First-principles data

## PtNiFe6 (P4/mmm), (1,1) superlattice
rSCAN results
DOS near EF (about ±0.4 eV): 0.679 states/eV per atom
spin polarisation of the electronic states near the Fermi level: -64.63 %
largest atomic spin magnetic moment: 2.969 μB

## CrHfN2 (P-3m1)
PBE results
mean atomic volume: 10.7 Å^3/atom

## MoTe2, 2D slab, bilayer, one layer rotated by 180°, Te directly above Te
rev-vdW-DF2 results
ionization potential: 5.07 eV

## Co3Ag (P63/mmc)
PBE results
mean atomic volume: 12.7 Å^3/atom

## In2Al2As2BiSb (Pmm2), (2,2) superlattice
PBEsol results
computed electronic band gap: 0.00 eV

## InTe, 2D slab, 2L, θ = 0°, Te-over-hollow registry
optB86b-vdW results
remark: doubtful
conduction band minimum below the vacuum level: 4.22 eV

## Ga2SeS, 2D slab, parallel bilayer, S-on-Ga stacking
PET-OMat-S+D3(BJ) (machine-learned potential) results
bilayer binding energy: 0.288 J/m²

## GaAlAs2 (P3m1), (1,1) superlattice
PBE results
mean atomic volume: 23.6 Å^3/atom

## Mn2SbAs (P-6m2), (1,1) superlattice
r2SCAN results
DOS near EF (about ±0.4 eV): 0.464 states/eV per atom
spin polarisation of the electronic states near the Fermi level: 3.62 %
largest atomic spin magnetic moment: 3.253 μB

## SnZrS3Te (P2), (2,2) superlattice
r2SCAN results
directionally averaged hole effective mass (harmonic mean): 2.538 m0

## NbTaCN (P3m1), (1,1) superlattice
PBEsol results
DOS near EF (about ±0.4 eV): 0.487 states/eV per atom

## NbTaO4F2 (P4/mmm), (1,1) superlattice
AM05 results
remark: doubtful
conduction-band effective mass: 0.52 m0

## MgLi (P-3m1), (4,4) superlattice
PBEsol results
D_calc: 1.212 g/cm3
lattice parameter a: 3.138 Å
unit-cell edge length c: 20.09 Å
average distance from Mg to its 12 nearest neighbors: 3.133 Å

## C, 2D slab
r2SCAN results
remark: doubtful
vacuum work function: 4.30 eV

## WSSe, 2D slab
vdW-DF-cx results
remark: doubtful
conduction band minimum below the vacuum level: 3.39 eV

## ZnSnO3 (R3m)
PBEsol results
lattice parameter a: 3.398 Å
unit-cell edge length c: 17.77 Å
D_calc: 6.506 g/cm3
mean NN distance: 2.037 Å
average distance from Zn to its 5 nearest neighbors: 2.052 Å

## AlScBi2O6 (R3m), (2,2) superlattice
PBEsol results
conduction-band effective mass: 0.41 m0

## Zn3CdS2Te2 (P3m1)
LDA results
mean atomic volume: 23.9 Å^3/atom

## InGaSe2, sheet
r2SCAN+D3(BJ) results
computed electronic band gap: 2.02 eV

## Ti2SrBaO6 (P4/mmm), (1,1) superlattice
rigid-ion Morse (force field) results
mean atomic volume: 12.4 Å^3/atom

## Mo2Se3Te (P3m1)
PBE+D3(BJ) results
D_calc: 7.416 g/cm3
mean NN distance: 2.562 Å
lattice parameter a: 3.331 Å
unit-cell edge length c: 12.96 Å
average distance from Mo to its 6 nearest neighbors: 2.577 Å

## Li2NbBiO6 (R32), 2 + 2 superlattice
SevenNet-0 (machine-learned potential) results
ΔHf: -1.84 eV per atom

## CuI, 2D slab, bilayer, one layer rotated by 180°, I directly above I
PBE+D3(BJ) results
bilayer binding energy: 0.219 J/m²

## BiMg2Li2As (P4mm), (1,1) superlattice
PBEsol results
mean atomic volume: 20.0 Å^3/atom